Al$_5$W in P6$_3$22, no. 182, V$_{W}$–O$_{i}$
functional: LAK + defect scattering theory
remark: not checked against measurements; only the initial slope, as a whole at.% may add far less
direction-averaged residual resistivity per atomic percent in the dilute limit: 116 μΩ cm per at.%

Al$_3$Ir in P6$_3$/mmc, no. 194, V$_{Ir}$–N$_{i}$
functional: PBEsol + defect scattering theory
remark: not checked against measurements; the lattice has imaginary phonons in one or more functionals; a host atom left its site as it relaxed; may depend on the cell's size
direction-averaged residual resistivity per atomic percent in the dilute limit: 74.7 μΩ cm per at.%